Calculated properties

We ran PBEsol+D3(BJ) on a neutral Se vacancy (site 1 of 5) in Sn3SSe5 (P3m1) (36-atom cell, from the pure elements) (remark: doubtful: it includes the strain energy of another functional's geometry) and found that its energy of formation is 1.55 eV.

When the Cd_Sb defect (site 5 of 5) in triclinic BiSb5Se3Te6 (P1) (1 in 10) is calculated with PET-OMAD-S (machine-learned potential) (remark: doubtful: it includes the strain energy of another functional's geometry), the energy of substitution is -0.25 eV.

When hexagonal CuAl2SiN4 (P-6m2) is calculated with DFT (PBEsol), the volume per atom is 10.0 Å^3/atom.

We ran r2SCAN meta-GGA on Sb substituting for Nb in Nb2CN (R-3m) (1 in 14) and found that its DOS within ~0.4 eV of EF is 0.312 states/eV per atom.

When the (0001) surface of hexagonal diamond Si (P63/mmc) (15.9 Å film, hydrogen-capped) is calculated with SCAN, the IP is 4.74 eV.

When trigonal SrBa2F6 (P-3m1) is calculated with SevenNet-0 (machine-learned potential), the volume per atom is 19.4 Å^3/atom.

We ran HSE06@PBE on the monoclinic AlBN2(010) surface (Cm) (4.0 Å film) and found that its computed minimum direct band gap is 2.470 eV.

When the neutral V_Sn defect (site 2 of 4) in trigonal Sn4Ge7Si (P3m1) (36-atom cell) is calculated with MS2, the computed occupied-unoccupied gap is 0.000 eV.

When the orthorhombic IrCo2Ni(110) surface (Pmmm) (6.3 Å film) is calculated with CHGNet 0.3.0 (machine-learned potential) (remark: not the ground state), the specific surface energy is 1.51 J/m2.

When monoclinic AlIn2Ga3N6 (Cm) is calculated with DFT-LDA (remark: doubtful: it includes the strain energy of another functional's geometry), the mixing energy relative to AlIn5N6 and AlGa5N6 in the P31m structure is 39.12 meV per atom.

When Pb2GeSi3C6 (P31m) is calculated with DFT (PBE), the computed electronic band gap is 1.23 eV.

When tetragonal CsScBrCl2 (P4/mmm) is calculated with DFT (PBEsol), the bulk elastic modulus is 37 GPa.

We ran DFT (PBE) on Se substituting for S (site 2 of 3) in Li2CdSnS4 (Pmn21) (1 in 16) and found that its unit-cell parameter a is 8.068 Å, its b-axis lattice constant is 7.071 Å, its c lattice constant is 6.616 Å, its mean distance between the dopant and its 4 nearest neighbours is 2.578 Å and its relative variation of the volume per atom is 0.866 %.

When the Bi_Sb defect in orthorhombic Ag3Pb3AuSb (Pmm2) (1 in 4) is calculated with DFT (PBEsol), the energy of substitution is 0.02 eV.

When a 2D slab of Ta3SeS5 is calculated with revPBE, the computed electronic band gap is 0.00 eV.

We ran DFT-LDA on a 2D slab of molybdenum disulfide and found that its IP is 6.17 eV.

We ran DFT (PBEsol) on Bi2O3 (R-3c) and found that its enthalpy of formation is -1.20 eV/atom. Experiment gives Bi2O3 (monoclinic, P21/c) a formation enthalpy of -574 kJ/mol, or -1.19 eV/atom (298 K).

We ran HSEsol on the Zn_Ga defect in trigonal InGaAl2N4 (P3m1) (1 in 4) and found that its computed maximum bandgap in the neighbourhood of the Fermi energy is 2.091 eV and its computed occupied-unoccupied gap is 0.000 eV.

When triclinic TiVMo2S8 (P-1) is calculated with rVV10 (remark: doubtful: the cell and its end members may not have kept one structure), the mixing energy relative to VMoS4 and TiMoS4 in the C2/m structure is 5.555 meV per atom.

We ran r2SCAN meta-GGA on a neutral In interstitial in InGa3Sb4 (P-4m2) (32-atom cell) and found that its maximum host-atom displacement is 2.609 Å.

We ran DFT-LDA on the (10-10) surface of TiS (P63/mmc) (8.3 Å film) and found that its DOS within ~0.2 eV of EF is 1.113 states/eV per atom.

When a neutral Si vacancy (site 7 of 8) in SnSi4 (Cm) (30-atom cell, Si-rich) is calculated with SCAN (remark: doubtful: it includes the strain energy of another functional's geometry), the energy of formation is 2.08 eV.

When a sheet of As4S3Se3 is calculated with RPBE+D3 (remark: doubtful), the IP is 5.16 eV.

When CuAu-type NiPt is calculated with MEAM (force field), the volume per atom is 13.0 Å^3/atom.

We ran r²SCAN+rVV10 on Pb substituting for Sb (3-fold site) in SnSb2Se2Te2 (R3m) (12.5% Pb) (remark: doubtful) and found that its c lattice constant is 41.23 Å.

When 4H-silicon carbide (P63mc) is calculated with SCAN, the computed maximum bandgap in the neighbourhood of the Fermi energy is 2.592 eV and the computed occupied-unoccupied gap is 2.592 eV. Measurements on SiC (P63mc) find a band gap of 3.26 eV (4H, below 5 K).

We ran DFT (PBE) on Si3GeSn2 (Imm2) and found that its frequency of the lowest Γ-point optical mode (negative values denote imaginary frequencies) is 58.46 cm^-1.

We ran DFT (PBEsol) on the monoclinic Cs2HfS3(010) surface (P21/m) (3.9 Å film) and found that its average nearest-neighbor distance is 2.713 Å, its slab thickness between the outermost nuclei is 3.629 Å and its shortest interatomic distance is 2.336 Å.

We ran DFT (PBE) on the neutral V_Mg defect in wurtzite magnesium telluride (P63mc) (under -0.75% of biaxial strain in the (0001) plane, 36-atom cell) and found that its maximum atom-resolved spin moment is 0.200 Bohr magnetons.

When tetragonal copper tungsten sulfide (P-42m) is calculated with r²SCAN+D3(BJ), the volume per atom is 21.4 Å^3/atom.

We ran r²SCAN+rVV10 on a 2D slab of rhombohedral GeIn2Te4 (R3m) (2 layers) and found that its average nearest-neighbor distance is 2.890 Å, its distance between the outermost atomic planes is 24.36 Å and its mean interlayer distance is 13.77 Å.

When monoclinic trinickel tetraselenide is calculated with DFT (PBE), the shortest interatomic distance is 2.400 Å.